Computed values

With vdW-DF-cx, we obtain for zirconium silicate (No. 5) (external pressure of 4 GPa) a hole conductivity effective mass (directional harmonic mean) of 2.761 m0.
Calculations on zirconia (No. 137) (-3.6% biaxial strain parallel to (110), zero out-of-plane strain) with revPBE (remark: doubtful) yield a hole conductivity effective mass (directional harmonic mean) of 1.057 m0.
With DFT (LDA), we obtain for Pb$_2$LaNbO$_6$ (No. 25) (remark: doubtful) a hole conductivity effective mass (directional harmonic mean) of 0.834 m0.
Calculations on strontium titanate (No. 160) (constrained to the BaTiO$_3$ lattice) with DFT-PBEsol yield a hole conductivity effective mass (directional harmonic mean) of 1.343 m0.
With DFT-PBEsol, we obtain for LaYGa2O6 (P4/mmm) (at 3 GPa) (remark: doubtful) a hole conductivity effective mass (directional harmonic mean) of 1.458 m0.
With DFT-PBEsol, we obtain for a sheet of GeSb2Te4 (+1.5% biaxial strain in its plane) (remark: doubtful: the gap is so narrow that the bands may be inverted) a hole conductivity effective mass (directional harmonic mean) of 0.266 m0.
With DFT-PBE, we obtain for SnSi7C8 (R3m) (+1% biaxial strain in the (0001) plane, other dimensions held) a hole conductivity effective mass (directional harmonic mean) of 0.624 m0, an energy relative to the unstrained structure of 3.532 meV/atom and a half-trace of the in-plane stress tensor (compression negative) of 5.048 GPa.
With PBEsol+D3, we obtain for sodium metasilicate (No. 36) (biaxially strained by -1.2% in the (010) plane) (remark: doubtful) a hole conductivity effective mass (directional harmonic mean) of 3.193 m0.
Calculations on MgSn3O4 (P4mm) with rev-vdW-DF2 yield a hole conductivity effective mass (directional harmonic mean) of 0.939 m0.
With DFT-PBE, we obtain for Sr$_2$ScNbO$_6$ (No. 123) a hole conductivity effective mass (directional harmonic mean) of 1.478 m0.
Calculations on LiLaTa$_2$O$_7$ (No. 119) with AM05 yield a hole conductivity effective mass (directional harmonic mean) of 1.484 m0.
Calculations on GeZrSi$_2$O$_8$ (No. 38) (external pressure of 1.5 GPa) with DFT-PBE (remark: doubtful) yield a hole conductivity effective mass (directional harmonic mean) of 4.427 m0.
Calculations on Sc$_4$HfGeSi$_2$O$_{14}$ (No. 8) with rSCAN (remark: doubtful) yield a hole conductivity effective mass (directional harmonic mean) of 4.293 m0.
Calculations on YScInN$_3$ (No. 156) with AM05 (remark: doubtful) yield a hole conductivity effective mass (directional harmonic mean) of 0.423 m0.
With DFT-PBEsol, we obtain for titanium dioxide (No. 154) (biaxially strained by +2.4% in the (0001) plane) (remark: doubtful) a hole conductivity effective mass (directional harmonic mean) of 1.520 m0. In the lab, unstrained TiO2 (anatase, I41/amd) shows a hole mass of 0.8 m_e.
With GFN1-xTB (tight binding), we obtain for W4SeS7 (Cm) (-2.4% biaxial strain in the (100) plane) a hole conductivity effective mass (directional harmonic mean) of 1.191 m0.
Calculations on CsGaTe2 (C2/c) with DFT-PBEsol yield a hole conductivity effective mass (directional harmonic mean) of 0.710 m0.
With DFT-PBE, we obtain for Ba$_4$CaO$_5$ (No. 139) (biaxially strained by -1.6% in the (100) plane) a hole conductivity effective mass (directional harmonic mean) of 1.032 m0, an energy relative to the unstrained structure of 4.416 meV/atom and a half-trace of the in-plane stress tensor (compression negative) of -2.049 GPa.
With DFT-PBEsol, we obtain for 3C-silicon carbide (No. 216) a hole conductivity effective mass (directional harmonic mean) of 0.493 m0. In the lab, it shows a hole mass of 0.45 m_e (3C).
Calculations on ZrSi5C6 (P3m1) with DFT-PBEsol yield a hole conductivity effective mass (directional harmonic mean) of 0.288 m0.
With DFT-PBEsol, we obtain for barium titanate (No. 20) (biaxially strained by +2.4% in the (001) plane) a hole conductivity effective mass (directional harmonic mean) of 1.727 m0 and a half-trace of the in-plane stress tensor (compression negative) of 6.052 GPa.
With AM05, we obtain for GeSi$_2$ (No. 164) a hole conductivity effective mass (directional harmonic mean) of 0.179 m0.
With DFT-PBE, we obtain for LuScTa$_2$O$_8$ (No. 3) (biaxially strained by -1.5% in the (001) plane) (remark: doubtful) a hole conductivity effective mass (directional harmonic mean) of 2.527 m0.
Calculations on ScAlN$_2$ (No. 12) with DFT-PBE (remark: doubtful) yield a hole conductivity effective mass (directional harmonic mean) of 0.415 m0.